formula  symmetry  functional  bulk modulus B [GPa]
Y₅GaSe₄  I4/m, no. 87  PET-OMAD-S (machine-learned potential)  74